DFT results

rev-vdW-DF2 gives the breakup of surface-bound SiOCH(CH<sub>3</sub>)<sub>2</sub> into surface-bound CH<sub>3</sub>CH(CH<sub>3</sub>)O and Si fragments on (0001)-oriented, Si/Ti-terminated Ti<sub>5</sub>Si<sub>3</sub> (remark: the program warned about an electronic state) an O-Si separation at the saddle point for the dissociating bond of 2.33 Å, a rigid-slab imaginary frequency at the first-order saddle point, given as a positive number of 175 cm-1 and a ZPE correction to E<sub>a</sub>,fwd of -0.03 eV. r²SCAN molecular dynamics predicts that one impact of a neutral 50 eV Ar atom on fluorinated monoclinic HfO2(-111), with 18.3 F per nm², after adding 6.1 HF per nm² (normally incident, aimed 1.12 Å from H at depth 2.2 Å and 0.58 Å from O at depth 2.9 Å, substrate temperature 0 K, depths relative to the highest substrate atom, negative above it) (remark: one trajectory, not a mean) has an instantaneous depth of the bombarding particle 26 fs into the trajectory of 0.40 Å, an instantaneous depth of the bombarding particle 30.2 fs into the trajectory of 1.05 Å, an instantaneous depth of the bombarding particle 44.6 fs into the trajectory of 2.49 Å, an instantaneous depth of the bombarding particle 51.6 fs into the trajectory of 2.76 Å, an instantaneous depth of the bombarding particle 109.9 fs into the trajectory of 3.54 Å and an instantaneous depth of the bombarding particle 220.5 fs into the trajectory of 1.56 Å. r²SCAN+rVV10 gives polar orthorhombic (Pca21) HfO2 with Y on 12.5% of the cation sites and compensating vacancies on 3.12% of the O sites ((001) film at -2% biaxial strain, one quasi-random Hf28Y4O62 cell) (remark: not checked against measurements) a mean static dielectric constant at fixed strain of 20.8, a static dielectric constant perpendicular to the film plane at constant strain of 23.8, an average ion-clamped dielectric constant ε<sub>∞</sub> of 4.60, a static k value along the long a-axis at fixed strain of 18.2, a constant-strain static dielectric constant, b-axis component of 20.4 and a clamped static relative permittivity along the polar axis c of 23.8. rev-vdW-DF2 predicts that the reaction Hf(CH3)2Cp2(g) + SiH4(g) → HfSi(s) + 2 CpH(g) + 1/2 C2H4(g) + H2(g) + CH4(g) (remark: this method missed its lab check, putting depositions too far uphill) has a ZPE-uncorrected reaction energy (electronic energies only) of 0.40 eV, a Gibbs free energy of reaction at 200 °C and 1 bar partial pressure of each gas of -1.15 eV, a Gibbs free energy of reaction at 300 °C and 1 bar partial pressure of each gas of -1.47 eV and a Gibbs free energy of reaction at 400 °C and 1 bar partial pressure of each gas of -1.79 eV. LAK on r²SCAN geometries gives an In atom (bonded to 5 O; 3.64 Å from the defect) at an O vacancy holding one H (charge +1; as H on metal; the missing O was bonded to 1 Ga and 3 Zn; nearest metals Zn at 1.8 Å, Zn at 1.8 Å, Zn at 2.7 Å, Zn at 2.9 Å and Ga at 2.9 Å) in amorphous In-Ga-Zn-O (In:Ga:Zn = 1:3:6) (remark: such values missed their lab check, which had only other elements; a learned potential made the glass; includes a lasting rearrangement of the glass) a QCC C_Q for In-115 of 218 MHz. LAK on r²SCAN geometries gives a Zn atom (bonded to 5 O; 2.80 Å from the defect) at an O vacancy with one H 2.1 Å away (charge -1; as H on metal; the missing O was bonded to 1 Ga and 2 Zn; the metals nearest to the vacant site are Ga at 1.4 Å, Zn at 1.7 Å, Zn at 1.7 Å, Zn at 2.9 Å and Ga at 3.2 Å) in amorphous gallium-zinc oxide (1:5 Ga:Zn) (remark: such values missed their lab check; a learned potential made the glass; metals trap two of the electrons, and in HSE06 such forms are almost never as stable as charge +1) a QCC C_Q for Zn-67 of 20.6 MHz. r2SCAN predicts that the Si-Sb pair (Si<sub>Ge</sub>–Sb<sub>Ge</sub>) in alpha-Ge (at the measured lattice, charge +1, C3v symmetry, atom: the defect's Si, with 3 Ge and 1 Sb as neighbours) has an Einstein wavenumber ν̃_E in the stiffest direction with the remaining atoms held fixed of 354 cm-1, a second-highest vibrational wavenumber from the single-atom partial Hessian (all other atoms frozen) of 354 cm-1 and an Einstein wavenumber along the softest principal axis (all other atoms fixed) of 331 cm-1. HSE06 predicts that Sn on Ga's site with added H near the interface of amorphous SiO2 on β-Ga2O3(-201) (2.6 Å from interface 1 on the β-Ga<sub>2</sub>O<sub>3</sub> side) (remark: one site in one model; includes a wider rearrangement of the stack; not checked against measurements) has a binding energy (positive if bound) relative to interstitial H 5.2 Å into the β-Ga2O3 (Fermi level at the CBM of β-Ga2O3) of 0.37 eV. r²SCAN+rVV10 gives an N atom (in NH2; bonded to 2 H, and to 2 Ni of the surface) of the adsorbed product of the step NH3 → NH2* + H* (NH3 dissociates at a bond to H) on clean Ni(111) (coverage = 1.20/nm2) (remark: the product may have lower forms) an internuclear distance of the nitrogen-hydrogen bond of 1.02 Å, a smallest r(N–Ni) to a substrate atom of 1.90 Å, a longest adsorbate–surface N–Ni bond of 1.94 Å and a vertical position with respect to the top non-H surface atom prior to adsorption of 1.6 Å. rev-vdW-DF2 predicts that H<sub>2</sub>O_ads + O_ads → 2 OH_ads on Ir(111) pre-covered with 9.7 O per nm² (supercell area of 1.03 nm²) (remark: this method missed its lab check on clean surfaces' barriers; the layer rearranges into a higher form than its reference, and a lower one may exist; the search may have missed a lower arrangement of the layer) has a ΔE‡ from the separately adsorbed reactants of 0.16 eV, a reverse barrier height, E<sub>b</sub>,rev, from products at infinite separation on the surface of 0.04 eV and a transition-state energy relative to that on the clean surface, both referenced to the gas phase of 1.26 eV. HSE06 gives Sc substituting for Sn in rutile SnO<sub>2</sub> (charge +1, spin 1, about C2v symmetry, nucleus: O with 2 Sn at 2.06 Å and 1 Sc at 2.08 Å, 2.9 Å from the atom with the most spin, mean of 2 alike) a ¹⁷O A-tensor eigenvalue of smallest magnitude of 0.18 MHz, an intermediate-magnitude principal value of the ¹⁷O hyperfine tensor of -2.56 MHz, a largest-magnitude principal value of the ¹⁷O hyperfine tensor of -9.43 MHz and a core-polarization contribution to the ¹⁷O isotropic hyperfine coupling constant of 3.27 MHz. rev-vdW-DF2 predicts that outward transport of sulfur atoms at the ZrSi<sub>2</sub> (021) facet terminated by silicon (with c < a < b, 1.6 sulfur atoms per square nanometre, from its most favourable site no deeper than 2.58 Å to its most favourable site on the surface) (remark: not checked against measurements; metastable, as a structure with a displaced host atom lies over 1 eV lower) has an effective barrier for the overall process, ZPE not included of 0.24 eV, a ZPE correction to E<sub>a</sub> of -0.02 eV and a prefactor of the rate constant at 300 °C of 5.2e+12 s⁻¹. optB88-vdW//rev-vdW-DF2 gives the reaction Rh(cod)(Cp)* → Rh(cyclo[CCHCHCHCH])(cod)* + H* on Rh(211) precovered with 1.1 (Cp) per nm² (1.78 nm² cell, cod: 1,5-cyclooctadiene) (remark: the same calculation in rev-vdW-DF2 missed its lab check on clean surfaces' barriers) an E<sub>a</sub>,app (from the gas-phase reactant) of -1.88 eV and a transition-state energy relative to that on the clean surface, both referenced to the gas phase of 0.57 eV. HSE06 predicts that an O vacancy complexed with added hydrogen near the interface of a SiO<sub>2</sub> film with its Si(001) substrate (1.1 Å into the a-SiO<sub>2</sub> from interface 1) (remark: one site in one model; one charge is only metastable; this method missed its lab check) has an E<sub>t</sub> − E<sub>v</sub> (+1/0), Si of 1.40 eV, an E<sub>t</sub> − E<sub>v</sub> (+1/-1), Si of 1.38 eV and an E<sub>t</sub> − E<sub>v</sub> (0/-1), Si of 1.36 eV. r²SCAN on r²SCAN+rVV10 geometries predicts that one triplet O2 molecule in ZrO<sub>2</sub> glass (at one cell's bottleneck, in a ring of 5 Zr and 5 O atoms, centred 1.09 Å from the nearest atom of the undisturbed glass, closest contact O to O 2.15 Å) (remark: not checked against measurements; a learned potential made the glass; bonds of the glass change; the search can miss sites where the gas takes an electron or reacts; for the intact gas, which may also react with the glass; the gas is partly an ion, which semilocal DFT favours; some of the gas's spin passes to the glass; one of the path's saddles is unconfirmed, so the barrier may be too low; a lower path may be missing) has a permeation barrier (highest point on the lowest-barrier path through the glass, relative to the free gas) of 5.39 eV and an E<sub>a</sub> for diffusion (highest transition state on the easiest route through the glass vs. the most stable site) of 4.42 eV. r²SCAN ΔSCF on r²SCAN+rVV10 geometries gives a C atom (bonded to 3 H and C; one of 4 alike) of intact adsorbed Hf(NEtMe)4 on clean Cu(111) (coverage = 0.67/nm2) (remark: not checked against measurements) an initial-state part of the C 1s shift (relative to C bonded to 3 H and C in gaseous Hf(NEtMe)4, after adding the adsorbate-free surface's work function) of 1.34 eV. r2SCAN gives the Al vacancy at the Al core of the 30° Shockley partial in aluminum arsenide (AlAs) [F-43m] (Burgers vector 1/6⟨112⟩, line along ⟨110⟩, glide plane (111), core structure: glide set, with its core atoms paired along the line, one defect per 16.1 Å of line) (remark: this method missed its lab check in Si; the core shifts or is rebuilt, so it depends on the defects' spacing; includes the potential of a charged line, which depends on the cell) a defect–dislocation binding energy at E<sub>F</sub> = E<sub>V</sub> + 0.69 eV, positive for attraction of 3.14 eV and a defect–dislocation binding energy at E<sub>F</sub> = E<sub>V</sub> + 1.4 eV, positive for attraction of 1.56 eV. PW6B95-D3(BJ)//ωB97X-D3(BJ) gives the gas-phase addition W((CH3)3CN)2(N(CH3)2)2 + NH3 → W((CH3)3CNH)((CH3)3CN)(N(CH3)2)2(NH2) (remark: not checked against measurements) a ΔH<sub>r</sub>(T = 298 K) of 0.4 kJ mol⁻¹. TASK on r²SCAN geometries predicts that fluorine-doped GeO<sub>2</sub> in the rutile (P42/mnm) structure (F on 2.08% of O sites, 1.5×10²¹ F atoms per cm³) (neutral dopants in a periodic supercell, undoped r2SCAN lattice parameters, without SOC) (remark: not checked against measurements) has a Fermi energy E<sub>F</sub> above the conduction-band minimum (CBM) of 1.189 eV. PBEsol gives the band of the Si-O stretch of OH bonded to Si (mixed with the bend of OH bonded to Si; motion of the slab's own bonds; 9 modes per cell) at the reacting site before the step O-SiMe3* + AlCl3 → O-AlCl2* + SiMe3Cl (earlier: SiMe3(NMe2) binds at O-H and loses NMe2 as HNMe2) on α-cristobalite SiO2(101) with 4.9 single silanols per nm² (1.6 nm² cell) a mean bond distance of the stretching bonds of 1.642 Å. optB88-vdW//rev-vdW-DF2 gives the formation of cyclo[CH<sub>2</sub>CH<sub>2</sub>CH<sub>2</sub>CH<sub>2</sub>CH]* and H* from cyclo[CH<sub>2</sub>CH<sub>2</sub>CH<sub>2</sub>CH<sub>2</sub>CH<sub>2</sub>]* on the Sc/Si-terminated ScSi(010) slab (bulk axes c < a < b) (remark: not checked against measurements) a reaction energy relative to isolated adsorbed species, without coadsorbate interactions of -0.15 eV. DD-PBE0 on HSE06 geometries gives Li on Ga's site next to Si on Ga's site in wurtzite GaN [P63mc] (charge +1, spin 1, about C1 symmetry, nucleus: N with 3 Ga at 1.94 to 1.95 Å and 1 Li at 2.31 Å, with the most spin, mean of 2 alike) an isotropic part of the nitrogen-14 hyperfine tensor of 11.7 MHz, a dipolar hyperfine coupling T of ¹⁴N (A∥ = A<sub>iso</sub> + 2T) of 16.7 MHz, a quadrupolar coupling constant C<sub>Q</sub> for nitrogen-14 of 3.91 MHz and a spin-up minus spin-down electron count in the atom's Voronoi cell of 0.717 electrons. r²SCAN+rVV10 gives FE PbTiO<sub>3</sub> (tetragonal, P4mm, (001) orientation) contacted on both sides by VN(001) electrodes shorted together (16 cation planes thick, ending in TiO2 below and PbO above, rock-salt VN strained to fit the film, abrupt single-domain model, polarized away from the top interface, at the interface that the polarization points away from) (remark: not checked against measurements; the electrode is strained by up to 5.3%) a 2D density of O(film)···V(electrode) close contacts of 6.6 per nm², a shortest contact distance between film O and electrode V atoms of 1.71 Å, a mean contact distance between the film's oxygen and the electrode's vanadium atoms of 1.71 Å, a 2D density of Pb(film)···V(electrode) close contacts of 6.6 per nm², a shortest contact distance between film Pb and electrode V atoms of 3.24 Å and a mean contact distance between the film's lead and the electrode's vanadium atoms of 3.24 Å. HSE06 predicts that interstitial Pd in zinc-blende BP [F-43m] (remark: a lower state may be missing; a further charge may be stable; this method missed its lab check) has a maximum stable charge state of 1 e and a minimum stable charge q<sub>min</sub> of 0.00 e.